PBEsol gives a periodic (111) heterostructure of alternating SrTiO3 and CaHfO3 perovskite layers (3 and 1 cation planes in turn, stress-free, space group R3) (remark: not checked against measurements) a lowest zone-center optical phonon (40-atom cell, no LO-TO splitting) of 75 cm-1 and a highest zone-center optical phonon (40-atom cell, no LO-TO splitting) of 837 cm-1.
PBEsol predicts that perovskite SrHfO3 with 1 Sr vacancy and 1 O vacancy in 8 formula units (lowest arrangement found, stress-free, space group Pm) (remark: not checked against measurements) has a lowest zone-center optical phonon (38-atom cell, no LO-TO splitting) of 38 cm-1 and a highest zone-center optical phonon (38-atom cell, no LO-TO splitting) of 844 cm-1.